First-principles data

AgFeCr2O8 (P-3m1)
functional: r2SCAN+U
formation energy: -1.45 eV atom⁻¹

Sc₆MgHf (P4/mmm)
functional: DFT-r2SCAN
main component Vzz of the EFG tensor at Mg: 0.54 ×10²¹ V/m²
quadrupole asymmetry parameter for magnesium: 0.00
modulus of the magnesium nuclear quadrupole coupling e²Qq/h: 2.61 MHz
highest nuclear quadrupole resonance frequency of magnesium: 0.783 MHz
main component Vzz of the EFG tensor at Hf: 3.62 ×10²¹ V/m²
quadrupole asymmetry parameter for hafnium: 0.00

HfNiCu (Cmcm)
functional: DFT-r2SCAN
ρ × λ (worst axis): 15.1 ×10⁻¹⁶ Ω m²

C14H19NO (Pc)
functional: r2SCAN+rVV10
shear modulus G: 4.5 GPa
Young's modulus E: 12.1 GPa
Poisson's ratio (μ): 0.34
volumetric mass density: 1.26 g/cc
bulk modulus −V(∂P/∂V): 12.4 GPa
universal elastic anisotropy index: 1.8

ZrIrBi (F4̄3m)
functional: DFT-r2SCAN
linear pressure coefficient of Eg: 54.7 meV/GPa
calculated band gap volume deformation potential: -7.99 eV
calculated rate of change of the minimum vertical gap with the natural logarithm of volume: -7.99 eV
bulk modulus −V(∂P/∂V): 146 GPa

MnScO₃ (P2₁/c)
functional: DFT-HSE06
calculated minimum vertical gap between the valence and conduction bands: 2.50 eV

CdB₁₂H₁₂ (Cc)
functional: r2SCAN+rVV10
main component Vzz of the EFG tensor at Cd: 9.80 ×10²¹ V/m²
quadrupole asymmetry parameter for cadmium: 0.16

TiTaVO6 (P42nm)
functional: DFT-HSE06
calculated band gap: 2.68 eV

Mg₂PdCuGe₂ (Ibam)
functional: DFT-r2SCAN
atomic volume: 17.1 Å³ per atom

CaLaGaO₄ (Pnma)
functional: DFT-r2SCAN
density of states effective mass for electrons: 0.49 m_e
effective density of states at the conduction band edge at 300 K: 8.5e+18 cm^-3
ΔE to next CB: 0.96 eV
effective mass of holes: 4.2 m_e
hole density-of-states effective mass: 6.4 m_e
valence band effective density of states Nv at 300 K: 4e+20 cm^-3

Sc₅Re₈Si₁₂ (Amm2)
functional: DFT-r2SCAN
DOS at the Fermi level: 0.22 per eV per atom

K2Re3C2N2Se5 (P21/c)
functional: DFT-r2SCAN
formation energy: -0.56 eV atom⁻¹

LaCuOTe (P4/nmm)
functional: DFT-r2SCAN
minimum La–O interatomic distance: 2.40 angstrom
minimum Cu–Te interatomic distance: 2.65 angstrom

MgPd5Ag4 (P4/mmm)
functional: DFT-r2SCAN
minimum Mg–Pd interatomic distance: 2.69 angstrom
minimum Pd–Ag interatomic distance: 2.75 angstrom

Pd₇GaAs₂ (I4/mmm)
functional: DFT-r2SCAN
unscreened Drude plasma energy: 4.37 eV
minimum unscreened plasma energy over polarizations: 4.19 eV
plasmonic figure of merit −ε′/ε″ at 633 nm: 0.38
solar absorptance of an opaque sample: 38 %
visible light transmittance of a 10 nm film: 24 %
hyperbolic spectral bandwidth Δ(ħω): 0.00 eV

In₂SnSe₄ (P4̄2m)
functional: r2SCAN+rVV10
main component Vzz of the EFG tensor at In: 3.39 ×10²¹ V/m²
quadrupole asymmetry parameter for indium: 0.68
modulus of the indium nuclear quadrupole coupling e²Qq/h: 63.2 MHz
highest nuclear quadrupole resonance frequency of indium: 10.1 MHz
main component Vzz of the EFG tensor at Sn: -5.43 ×10²¹ V/m²
quadrupole asymmetry parameter for tin: 0.00